Simulation summary

aqueous germanium–hydrogen bond oxidation in the Ge(SiH3)2(OH)–H cluster model of SiGe with HO2⁻ as the oxidizing agent, 3 additional explicit water molecules, 1 M etchant, single-step oxidation | r²SCAN-D4/SMD//B3LYP-D4 (remark: this method missed its lab check; ωB97M-V's barriers for Ge and SiGe are far above those from measured etch rates) | overall free-energy barrier ΔG‡ (25 °C, largest climb from the reactants or any earlier minimum) 62.3 kJ mol⁻¹ | log10 of the reaction rate per bond in 1/s from the Eyring equation at 25 °C with 1 M etchant 1.9
P diffusion from a deeper to a shallower site at Al/Sc-terminated Al3Sc(111), P coverage 1.1 nm⁻², lowest-energy subsurface site (depth ≤ 2.15 Å) → lowest-energy adsorption site | RPBE + harmonic transition-state theory on rescaled rev-vdW-DF2 geometries and vibrations (remark: not checked against measurements; a host atom moved far off its site; metastable, as a structure with a displaced host atom lies over 1 eV lower; the saddle leads to a state with a displaced host atom) | decadic logarithm of the 200 °C rate coefficient in s⁻¹ 11.6 | decadic logarithm of the 300 °C rate coefficient in s⁻¹ 11.8 | decadic logarithm of the 400 °C rate coefficient in s⁻¹ 12.0
amorphous indium-gallium oxide (1:1 In:Ga), O atom (bonded to 1 In and 2 Ga; 2.58 Å from the defect) at interstitial H (charge -1; as H on metal; nearest metals Ga at 1.7 Å, Ga at 2.0 Å, In at 3.1 Å, In at 3.1 Å and In at 3.3 Å) | r²SCAN (remark: not checked against measurements; a learned potential made the glass; usually not the lowest form at this charge; without the cell's charged background, about 0.2 eV higher per unit of positive charge; with the core hole its sign may differ) | initial-state O 1s core-level shift (CLS) from the mean O binding energy in the defect-free film -0.04 eV | O 1s binding energy shift in the initial-state approximation, relative to the same atom without the defect -0.24 eV
amorphous indium-gallium oxide (2:1 In:Ga), O atom (bonded to 2 In and 1 Ga; 3.97 Å from the defect) at an O vacancy (charge +2; the missing O was bonded to 4 In; nearest metals In at 2.2 Å, In at 2.3 Å, In at 2.3 Å, In at 2.5 Å and In at 3.6 Å) | LAK on r²SCAN geometries (remark: such values missed their lab check; a learned potential made the glass) | ¹⁷O quadrupolar coupling constant C_Q 4.17 MHz
Al(CH3)Cl* dissociation to Al(CH3)* + Cl* on the (110) face of Al-terminated D0₂₃ (ZrAl3-type) ZrAl3 | RPBE//rev-vdW-DF2 (remark: this method puts whole depositions too far uphill) | reaction energy for separately adsorbed reactants and products -0.10 eV
wurtzite AlN (P6_3mc), (Zr_{Al}–S_{N}) defect complex, charge +1, spin 1/2, about Cs symmetry, nucleus: Al with 4 N at 1.86 to 1.96 Å, 2.84 Å from the atom with the most spin | PBEsol on HSE06 geometries (remark: the isotropic part lacks core polarization) | isotropic component of the aluminum-27 hyperfine interaction 25.1 MHz | ²⁷Al anisotropic hyperfine constant b (A∥ = a + 2b) 0.34 MHz
slab model of the monoclinic Hf0.5Zr0.5O2 (-111) surface (P21/c, free-standing, 6 cation layers), Hf and Zr in alternate planes, with 2 H2O taken up on each face, doped with 2 La for Hf and 1 O vacancy per 44 Å² cell, dopants in the middle layers | one-shot HSE06 on r²SCAN+rVV10 orbitals and geometries (remark: not checked against measurements) | solution energy E_sol of La from hexagonal La2O3, with release of monoclinic HfO2 0.970 eV per La
β-Ga2O3, vanadium at the Ga position, 6-fold O-coordinated Ga site, mean distance 2.00 Å, total magnetic moment 1 μB for q = +1 and 2 μB for q = 0 | HSE (remark: such values missed their lab check) | emission linewidth at 0 K for electron capture by the +1 charge state 0.60 eV